At the DFT-r2SCAN level, Ti2GaGe3 in Amm2 (+2.4% biaxial strain in the (001) plane) shows a lowest optical phonon at the zone centre (negative if imaginary) of 95.66 cm⁻¹.
According to DFT-PBEsol, Hg2SnPbAs4 in I-42m has a bulk modulus of 53 GPa.
According to DFT-HSE06, YLuV2O8 in I-4 has a calculated smallest direct gap of 4.283 eV.
At the DFT-HSE06 level, TiRhPt in Imm2 shows a volume of 15 Å³/atom.